crystal  system  functional  remark  result
the reaction CH3CH2I* → C2H5* + I* on Ru(0001) precovered with 5.9 Cl per nm²  1.02 nm² cell  r²SCAN+rVV10//rev-vdW-DF2  the same calculation in rev-vdW-DF2 missed its lab check on clean surfaces' barriers; any barrier to entering the layer is left out  transition-state energy relative to the gas-phase reactant -0.24 eV
reaction Rh(hfac)(CO)$_2$* → Rh(CF$_3$C(O)CC(CF$_3$)O)(CO)$_2$* + H* on Rh(111) precovered with 10.2 Si per nm²  1.57 nm² cell, hfac: hexafluoroacetylacetonate  optB88-vdW//rev-vdW-DF2  the same calculation in rev-vdW-DF2 missed its lab check on clean surfaces' barriers; the barrier may be too high, as the path starts above the reactants' lowest state; the surface itself rearranges  transition-state energy relative to the gas-phase reactant -2.30 eV
SiH$_3$N(CH$_3$)$_2$* → SiH$_2$N(CH$_3$)$_2$* + H* step on Ni/Si-terminated NiSi(111) carrying 1.9 preadsorbed N,N'-dimethylacetamidinate (Me-amd) ligands per nm²  1.54 nm² cell, Me-amd: N,N'-dimethylacetamidinate  RPBE//rev-vdW-DF2  the layer rearranges into a higher form than its reference, and a lower one may exist; the search may have missed a lower arrangement of the layer  transition-state energy relative to the gas-phase reactant 0.75 eV
loss of one O atom from adsorbed MoOCl$_3$ to the Mo(110) surface, leaving MoCl$_3$* and O*, at a C$_2$H$_5$ precoverage of 3.6 per nm²  1.12 nm² surface supercell  rev-vdW-DF2  this method missed its lab check on clean surfaces' barriers; the layer rearranges into a higher form than its reference, and a lower one may exist; only an estimate, as no saddle converged  transition-state energy relative to the gas-phase reactant -4.11 eV; transition-state destabilisation relative to the clean surface, both energies referenced to the gas (positive = less stable) 0.68 eV
reaction Ir(C2H4)2(acac)* → Ir(C2H4)2* + acac* on Ir(211) precovered with 2.2 Si per nm²  1.82 nm² cell, acac: acetylacetonate  optB88-vdW//rev-vdW-DF2  the same calculation in rev-vdW-DF2 missed its lab check on clean surfaces' barriers  transition-state energy relative to the gas-phase reactant -3.04 eV